{"formula": "VTaO5 (010) surface", "sg": "P2_1/m", "case": "9.3 Å film", "xc": "r2SCAN meta-GGA", "surface energy per unit area [J/m^2]": 0.8}
{"formula": "HgZnSSe", "sg": "R3m", "case": "(11-20) surface, 8.3 Å film", "xc": "MACE-MPA-0 (machine-learned potential)", "surface energy per unit area [J/m^2]": 0.2}
{"formula": "CaBe2Ge2", "sg": "P4/nmm", "case": "(100) surface, 6.0 Å film", "xc": "PBEsol+D3", "remark": "doubtful: it includes the strain energy of another functional's geometry", "surface energy per unit area [J/m^2]": 1.3}
{"formula": "CuCo3 (111) surface", "sg": "Pm-3m", "case": "8.2 Å film", "xc": "DFT (PBEsol)", "remark": "doubtful: it includes the strain energy of another functional's geometry", "surface energy per unit area [J/m^2]": 2.2}
{"formula": "B20 nickel monosilicide (001) surface", "sg": "P2_13", "case": "4.5 Å film", "xc": "r2SCAN meta-GGA", "remark": "doubtful: it includes the strain energy of another functional's geometry", "surface energy per unit area [J/m^2]": 1.1}
{"formula": "ZnMgO2 (110) surface", "sg": "P4/mmm", "case": "8.4 Å film", "xc": "rigid-ion Morse (force field)", "surface energy per unit area [J/m^2]": 1.1}
{"formula": "Na2SeO (110) surface", "sg": "P4/mmm", "case": "6.2 Å film", "xc": "DFT (PBE)", "surface energy per unit area [J/m^2]": 0.3}
{"formula": "AlInSc2YN5 (010) surface", "sg": "Imm2", "case": "9.2 Å film", "xc": "r2SCAN meta-GGA", "surface energy per unit area [J/m^2]": 1.0}
{"formula": "NaCoF4", "sg": "Cmmm", "case": "(010) surface, 10.7 Å film", "xc": "DFT (PBEsol)", "remark": "doubtful", "surface energy per unit area [J/m^2]": 0.2}
{"formula": "rock-salt TiN", "sg": "Fm-3m", "case": "(001) surface, 18.9 Å film", "xc": "DFT-LDA", "remark": "doubtful: it includes the strain energy of another functional's geometry", "surface energy per unit area [J/m^2]": 1.7}
{"formula": "manganese selenide (MnSe)", "sg": "Fm-3m", "case": "(001)-oriented surface, 7.9 Å film", "xc": "MACE-MPA-0 (machine-learned potential)", "remark": "not the ground state", "surface energy per unit area [J/m^2]": 0.2}
{"formula": "ZnHg4Te5 (11-20) surface", "sg": "R3m", "case": "4.5 Å film", "xc": "DFT (PBEsol)", "surface energy per unit area [J/m^2]": 0.2}
{"formula": "γ-molybdenum monocarbide (11-20) surface", "sg": "P-6m2", "case": "10.2 Å film", "xc": "DFT (PBE)", "surface energy per unit area [J/m^2]": 3.3}
{"formula": "InAg (11-20) surface", "sg": "P-6m2", "case": "8.1 Å film", "xc": "r2SCAN meta-GGA", "remark": "doubtful: it includes the strain energy of another functional's geometry", "surface energy per unit area [J/m^2]": 0.5}
{"formula": "WSiC2 (11-20) surface", "sg": "P3m1", "case": "7.7 Å film", "xc": "DFT (PBEsol)", "surface energy per unit area [J/m^2]": 2.3}
{"formula": "awaruite (FeNi3)", "case": "(111)-oriented surface, 8.2 Å film", "xc": "vdW-DF-cx", "remark": "doubtful: it includes the strain energy of another functional's geometry", "surface energy per unit area [J/m^2]": 2.7}